Computed values

HISS gives N-vacancy defect near the interface between Al2O3 and Al0.25Ga0.75N(0001) (depth 1.5 Å in the Al0.25Ga0.75N, Ga-polar (0001) face against Al2O3, interface 1) (remark: one site in one model; a metastable level in HSE06; the defect moves or rebonds away from this site; includes a wider rearrangement of the stack; an unsure charge correction; the same calculation in HSE06 missed its lab check) an ε(+2/+1) − E_VBM, Al0.25Ga0.75N of 2.14 eV.

HISS gives an Al vacancy near the SiO2/polar-Al0.25Ga0.75N interfaces (5.8 Å into the Al0.25Ga0.75N from interface 1, the metal face, (0001), of Al0.25Ga0.75N against SiO2, site bonded to 4 N) (remark: one site in one model; a metastable level in HSE06; a broken-symmetry spin state; the same calculation in HSE06 missed its lab check) an ε(+1/0) − E_VBM, Al0.25Ga0.75N of 1.45 eV.

DFT (r2SCAN) gives As substituting for the Si of a Si dangling bond with three N back-bonds near the interface of Si3N4 on the polar faces of Al0.25Ga0.75N (5.1 Å into amorphous Si3N4 from interface 2 (N face, (000-1), of Al0.25Ga0.75N)) (remark: one site in one model; one charge is only metastable; the same calculation in HSE06 missed its lab check) an ε(-1/-2) − E_VBM, Al0.25Ga0.75N of 3.00 eV.